Computed values

crystal & symmetry & case & functional & remark & result \\
\hline
(La, Al) co-substituted perovskite BaTiO$_{3}$ (6 La on Ba sites and 6 Al on Ti sites per 8 formula units) & - & one quasi-random structure, cell and atomic positions fully optimized & LDA & not checked against measurements & energy relative to 0.25 perovskite BaTiO3 + 0.75 perovskite LaAlO3 103.7 meV per formula unit \\
(101) surface of α-cristobalite SiO$_{2}$ with 4.9 Q³ silanols/nm² & - & band of the bend of CH bonded to two C and Ru (mixed with the C-C stretch of CH bonded to two C and Ru; the 4th highest in wavenumber of 5 such; 2 modes per cell) at the reacting site before the step O-Ru(C5H5)* + HCOOH → O-Ru(O2CH)* + CpH (earlier: RuCp2 binds at O-H and loses Cp as CpH), 1.6 nm² per periodic cell & r²SCAN+rVV10 & such values missed their lab check in r2SCAN+rVV10 & harmonic wavenumber of the band's lowest mode 990 cm-1; harmonic wavenumber of the band's highest mode 1011 cm-1 \\
hydroxylated α-Al$_{2}$O$_{3}$(0001) (15.3 bridging OH/nm²) & - & O atom (in a molecule with no bond to the surface; bonded to C; accepting 2 H bonds from O) of intact adsorbed benzaldehyde, surface coverage 0.73 nm⁻² & r²SCAN on r²SCAN+rVV10 geometries & less sure, as electrons probably drifted into a level that the hole pulls down & Bader charge of O (with the core hole, counting its charge) -0.71 e; adsorbate's gain of Bader electrons with the core hole (which overstates the charge transfer) 0.25 \\
CuAu-I ordered InGaAs$_{2}$ & P-4m2 & Au$_\text{Ga}$, spin state with total moment 0 μB for defect charge 0 and 1 μB for defect charge -1 & r²SCAN & the spin is unsure; such barriers missed their lab check, and real ones can be far lower & classical capture barrier from the configuration-coordinate curves (electron capture at charge 0) 0.00 eV; Marcus capture barrier (electron capture at charge 0) 0.00 eV; Marcus capture barrier (hole capture at charge -1) 0.10 eV \\
gaseous MoCl5(NHtBu) & - & name: (tert-butylamido)pentachloromolybdenum & G0W0@ωB97X-D3(BJ)//ωB97X-D3(BJ) & not checked against measurements & binding energy of occupied level 7 (counted from the highest, with levels of like energy grouped) 12.5 eV; binding energy of occupied level 8 (counted from the highest, with levels of like energy grouped) 12.8 eV; binding energy of occupied level 9 (counted from the highest, with levels of like energy grouped) 13.1 eV; binding energy of occupied level 10 (counted from the highest, with levels of like energy grouped) 13.5 eV; binding energy of occupied level 11 (counted from the highest, with levels of like energy grouped) 13.8 eV; binding energy of occupied level 12 (counted from the highest, with levels of like energy grouped) 13.9 eV \\
elementary step Si$_{3}$H$_{8}$* → SiH$_{3}$SiH$_{2}$SiH$_{2}$* + H* on CoSi$_{2}$(111) (Si termination) with PF$_{3}$ pre-adsorbed at 1.8 per nm² & - & slab cell with a surface area of 1.12 nm² & optB88-vdW//rev-vdW-DF2 & not checked against measurements & reaction energy (each species adsorbed separately) -0.55 eV \\
bare tetragonal SrTiO3(001), TiO2-ended & - & ordered monolayer of the alcohol C4H10O (R-OH → RO* + H*, R = butyl, H* on a surface anion), 4.95 molecules/nm², 3 per cell & r²SCAN+rVV10 on rev-vdW-DF2 geometries & not checked against measurements; protons moved, so the layer isn't quite the equation's product & reaction energy per molecule (from the uncoated surface and the gas, negative if favourable) -1.74 eV \\
clean (2×2)-reconstructed InN(000-1) with indium adatoms & - & reaction InCH3(g) → InCH3* (adsorption of a growth species), in-plane supercell area 1.30 nm² & rev-vdW-DF2//r²SCAN+rVV10 & not checked against measurements; a bond of the slab itself opens & adsorption energy (negative if bound) -3.15 eV \\
reaction Si$_{3}$H$_{8}$* → SiH$_{3}$SiH$_{2}$* + SiH$_{3}$* on the Ni/Si termination of NiSi(111) precovered by Cl at 6.9 per nm² & - & slab cell with a surface area of 1.16 nm² & harmonic transition-state theory on optB88-vdW//rev-vdW-DF2 & the same calculation in rev-vdW-DF2 missed its lab check on clean surfaces' barriers & log10 of the backward rate constant in s⁻¹ (300 °C, per site at unit coverages) -11.2; log10 of the reaction probability per collision from the gas (300 °C, if the layer doesn't block it) -20.5 \\
amorphous In-Ga oxide (In:Ga = 1:1) & - & Ga atom (bonded to 5 O; 3.34 Å from the defect) at interstitial H (charge -1; as a hydroxyl; nearest metals Ga at 2.3 Å, Ga at 2.5 Å, In at 2.6 Å, Ga at 2.6 Å and In at 2.9 Å) & r²SCAN & not checked against measurements; a learned potential made the glass; metals trap two of the electrons, and in HSE06 such forms are almost never as stable as charge +1; includes a lasting rearrangement of the glass; without the cell's charged background, about 0.2 eV higher per unit of positive charge; with the core hole its sign may differ & initial-state Ga 1s binding-energy shift (relative to its element's mean in the defect-free film) 0.03 eV; initial-state Ga 1s binding-energy shift (relative to the same atom without the defect) 0.14 eV \\
H/Si(110) at a coverage of one H on every top-layer Si atom & - & etch step (*Si)(*SiH)Si(OH)2 + H2O(g) → (*SiH)Si(OH)3 + *SiH (H2O breaking the Si-Si back bond; once the site has reacted with 1 H2O), A$_{cell}$ = 1.25 nm² & transition-state theory on rev-vdW-DF2//r²SCAN+rVV10 & r2SCAN+rVV10 missed its lab check on barriers & log10 of the rate of crossing the barrier in s⁻¹ (from the gas at 1 Torr, per free site, 25 °C) -8.8; log10 of the rate of crossing the barrier in s⁻¹ (from the gas at 1 Torr, per free site, 250 °C) -3.8; log10 of the rate of crossing the barrier in s⁻¹ (from the gas at 1 Torr, per free site, 600 °C) -1.0; log10 of the rate constant of crossing the barrier in s⁻¹ (from the adsorbed state, 25 °C) -5.6; log10 of the rate constant of crossing the barrier in s⁻¹ (from the adsorbed state, 250 °C) 2.4; log10 of the rate constant of crossing the barrier in s⁻¹ (from the adsorbed state, 600 °C) 6.6 \\
2H-aluminum nitride & - & V$_\text{N}$-Si$_\text{Al}$, charge -3, spin 1/2, about Cs symmetry, nucleus: Al with 3 N at 1.91 to 1.93 Å and 1 Si at 2.33 Å, 2.33 Å from the atom with the most spin, mean of 2 alike & HSE & the isotropic part lacks core polarization & principal ²⁷Al hyperfine value (smallest in size) 80.4 MHz; principal ²⁷Al hyperfine value (middle in size) 82.9 MHz; principal ²⁷Al hyperfine value (largest in size) 108 MHz \\
β-Si3N4(0001) with 6.0 NH2 and 6.0 NH per nm² & - & etch step (*N)TiF3 + HCl(g) → *NH + TiClF3(g) (HCl breaking the last Ti-N back bond; once the site has reacted with 2 HF; Ti in place of the reacting Si atom; the site also has a dative bond to *NH; the site also has a dative bond to *NH2), 1.50 nm² cell & RPBE//r²SCAN+rVV10 & not checked against measurements; a proton is already shared or passed in the adsorbed state; the reference surface relaxed to a lower form & adsorption energy before reaction (negative if bound) -0.55 eV \\
hydroxylated monoclinic HfO2(-111), with 2.3 terminal OH and 2.3 bridging OH per nm² & - & C atom (bonded to 2 H, C and Ru) of intact adsorbed RuCpEt(CO)2, coverage 0.76 per nm² & r²SCAN on r²SCAN+rVV10 geometries & - & Bader charge of C (ground state) -0.12 e; Bader charge of C (with the core hole, counting its charge) -1.06 e; adsorbate's gain of Bader electrons with the core hole (which overstates the charge transfer) 0.11 \\
gaseous TeH(NHtBu) & - & name: (tert-butylamido)hydridotellurium & B2GP-PLYP-D3(BJ)//ωB97X-D3(BJ) & not checked against measurements & vertical ionization energy 8.22 eV; adiabatic electron affinity (the anion is in loosely held pieces) 0.42 eV; anion vertical detachment energy (the anion is in loosely held pieces) 2.33 eV \\
wurtzite-type GaN with magnesium substituted on 16.7% and titanium on 16.7% of the cation sites & - & (0001)-oriented film at -2% biaxial strain, single Ga$_{32}$Mg$_{8}$Ti$_{8}$N$_{48}$ special quasirandom structure, lowest unconstrained polarization-switching path found for 48 formula units & GGA-PBEsol & not checked against measurements & switching barrier 96.1 meV per formula unit \\
rutile tin dioxide & P4$_{2}$/mnm & Sb$_\text{Sn}$-In$_\text{Sn}$, charge +1, spin 1/2, about Cs symmetry, nucleus: Sn with 6 O at 1.99 to 2.15 Å, 2.15 Å from the atom with the most spin & r²SCAN on HSE06 geometries & - & net spin on the atom (in its Voronoi cell) -0.007 electrons \\
In-Ga-Zn oxide (amorphous, 3:1:2 metal atomic ratio) & - & Zn atom (bonded to 4 O; 3.19 Å from the defect) at an O vacancy (charge +2; the missing O was bonded to 2 In, 1 Ga and 1 Zn; nearest metals In at 2.0 Å, Ga at 2.1 Å, In at 2.6 Å, Zn at 2.8 Å and Zn at 3.2 Å) & r²SCAN & not checked against measurements; a learned potential made the glass; includes a lasting rearrangement of the glass; without the cell's charged background, about 0.2 eV higher per unit of positive charge; with the core hole its sign may differ & initial-state Zn 1s binding-energy shift (relative to its element's mean in the defect-free film) -0.14 eV; initial-state Zn 1s binding-energy shift (relative to the same atom without the defect) 0.06 eV \\
Si(001)/SiO$_{2}$/Al$_{2}$O$_{3}$ stack & - & O atom (bonded to 2 Si at 1.63 to 1.66 Å with an angle of 133°; 3.6 Å from the defect's centre; 0.8 Å into the amorphous SiO2 from the Si/SiO2 interface at the channel's upper face) at a Si dangling bond (backed by three Si) (charge 0; spin moment 1 μB; 0.5 Å into the Si from the Si/SiO2 interface at the channel's upper face) in a stack & HSE06 ΔSCF & atoms' shifts narrowly missed their lab check; one small model of the interface; the mean of any spin-split line & core-level O 1s binding-energy shift (relative to the same atom without the defect) -0.01 eV \\
the gas-phase dissociation WCl5(OSiMe3) → WCl5 + OSiMe3 & - & - & r²SCAN-D4//ωB97X-D3(BJ) & not checked against measurements & bond dissociation energy at 0 K 3.68 eV \\
Cu (copper) & Fm-3m & ordered alloy formed by replacing 1 out of every 16 Cu atoms with Y, neutral Im-3m Cu$_{15}$Y cell, [110] uniaxial tensile loading, all other stresses relaxed to zero & r²SCAN & - & volume change (at 1% tensile strain) 0.3 %; volume change (at 2.5% tensile strain) 0.6 %; volume change (at 3.8% tensile strain) 0.8 %; volume change (at 4.4% tensile strain) 0.9 %; volume change (at 5% tensile strain) 0.9 %; volume change (at 5.8% tensile strain) 1.0 % \\
migration of Ru atoms through the bulk iridium lattice & - & - & GGA-PBEsol & the same calculation in r2SCAN missed its lab check; not relaxed in its magnetic state & migration barrier of the pair of substitutional Ru and a vacancy on Ir sites 3.00 eV \\
Mo$_{3}$Si (trimolybdenum silicide) & Pm-3n & free-standing (100) nanofilm (thickness 0.18 nm), 1 atomic layer, Mo/Si planes on both faces, 300 K, current along the in-plane ⟨100⟩ axis of higher conductance & RPBE on rescaled r²SCAN geometries & not checked against measurements; partly reconstructed from the ideal cut; functionals differ widely on its moments; very sensitive to the Fermi level & ballistic conductance per width (Fermi level shifted by -0.2 eV) 2.92 G₀/nm; ballistic conductance per width (Fermi level shifted by -0.1 eV) 1.42 G₀/nm; ballistic conductance per width (Fermi level shifted by +0.1 eV) 1.65 G₀/nm; ballistic conductance per width (Fermi level shifted by +0.2 eV) 3.51 G₀/nm \\
B1 magnesium oxide & - & Sc$_\text{Mg}$-Na$_\text{Mg}$, charge 0, atom: Na with 6 O at 2.19 to 2.24 Å, part of the defect & HSE06 ΔSCF on r²SCAN geometries & such values missed their lab check, which had only other elements & core-level Na 1s binding-energy shift (relative to Na on Mg's site at charge -1) 0.51 eV \\